Computed values

SnMgO2 in P4mm, no. 99 by LDA → effective mass of electrons 0.50 mₑ
LiZn3SbO6 in R-3c, no. 167 by PBE → effective mass of electrons 0.20 mₑ
NaCuCdTe2 in P-4m2, no. 115 by PBE+D3(BJ)+SOC (remark: doubtful: the gap is so narrow that the bands may be inverted) → effective mass of electrons 0.04 mₑ
BaPbSn2O6 in P4/mmm by r2SCAN → effective mass of electrons 0.25 mₑ
In3GaAl2N6 in Cm, no. 8, +2% biaxial strain in the (100) plane by PBE → effective mass of electrons 0.11 mₑ
ordered Sn0.25Ge0.25Si0.5O2 in P1, no. 1, +1.5% uniaxial strain along [001], other dimensions held by PBEsol → effective mass of electrons 1.03 mₑ
CaMgNH in C2, no. 5 by r2SCAN → effective mass of electrons 1.33 mₑ
monoclinic HfO2, -3% uniaxial strain along [010] by vdW-DF-cx → effective mass of electrons 2.55 mₑ
FeGa3 in P42/mnm, no. 136 by LDA (remark: doubtful) → effective mass of electrons 1.01 mₑ
FeTaO4 in F222, no. 22 by r2SCAN (remark: doubtful) → effective mass of electrons 8.32 mₑ
ordered CuGa0.5Al0.5Te2 in I-4, no. 82 by LDA → effective mass of electrons 0.05 mₑ
BaPbZr2O6 in Amm2, +3% biaxial strain in the (001) plane by AM05 → effective mass of electrons 0.75 mₑ
Al6N5P in Cm, no. 8 by SCAN → effective mass of electrons 0.28 mₑ
Mg3ZnO4 in Pm-3m by PBEsol → effective mass of electrons 0.27 mₑ
ordered GeS0.5Se0.25Te0.25 in Pm, no. 6, -1% biaxial strain in the (001) plane by LDA (remark: doubtful) → effective mass of electrons 0.33 mₑ
HgBiO2 in C2/m by r2SCAN → effective mass of electrons 0.29 mₑ
ordered W0.5Mo0.5Se2, 2D slab, -2% biaxial strain in its plane by PBE → effective mass of electrons 0.66 mₑ
SnTi2O6 in C2, no. 5 by WC (remark: doubtful) → effective mass of electrons 1.94 mₑ
orthorhombic ZnSiN2 in Pna21, -3% uniaxial strain along [010] by PBEsol → effective mass of electrons 0.34 mₑ
KScTi2O6 in Pmm2 by LAK (remark: doubtful) → effective mass of electrons 1.64 mₑ
GeSc4Te7 in P-3m1, no. 164 by optB88-vdW → effective mass of electrons 0.75 mₑ
pyrochlore Bi2Sn2O7 in Fd-3m, no. 227 by LAK → effective mass of electrons 0.41 mₑ
ordered AlSe0.5S0.5 in R3m, no. 160 by PBE+D3 → effective mass of electrons 0.49 mₑ
Ta3NbO10 in Cm by PBEsol (remark: doubtful) → effective mass of electrons 0.42 mₑ